Simulation summary

| crystal | symmetry | case | theory | remark | result |
|---|---|---|---|---|---|
| K2LaO6I | Fm-3m | N substituting for O, 4.17% N | r2SCAN+D3(BJ) | - | total spin moment per cell 1 μ_B; maximum site-projected spin moment 0.540 μ_B |
| Sc4RhPd3 (110) surface | P4/mmm, No. 123 | 11.3 Å film | mBEEF | doubtful | D(E) averaged from about 0.2 eV below to about 0.2 eV above EF 0.611 states/eV per atom |
| La2Zn2In3 | P21/m, No. 11 | Ga dopant on a Zn site, 1 in 8 | PBEsol | - | D(E) averaged from about 0.4 eV below to about 0.4 eV above EF 0.472 states/eV per atom |
| Zr2AuAg (110) surface | P4mm, No. 99 | 4.9 Å film | BEEF-vdW | - | D(E) averaged from about 0.2 eV below to about 0.2 eV above EF 1.211 states/eV per atom |